initially bare TiN(100), then modified (added O: 22.4 per nm²), recoil ejection of O from the surface, kick along the outward normal to the O atom, which has 2 O-Ti bonds to the surface and is outermost, 0.71 nm² cell at 0 K
functional: DFT-r2SCAN
mean oxygen-titanium bond length to the surface before the kick: 1.81 angstrom
net atomic charge from Bader analysis of the O atom about to be kicked: -1.04 e
avg. Bader charge (bonded Ti neighbors, pre-kick): 2.13 e